HSE06 predicts that CaCuAuSn2 (P1) (remark: doubtful: it includes the strain energy of another functional's geometry) has an E$_f$ of -0.41 eV/atom.

HSE06 gives MoNbCo$_2$Si$_4$ (P$\bar{4}$m2) (remark: doubtful: it includes the strain energy of another functional's geometry) an E$_f$ of -0.09 eV/atom.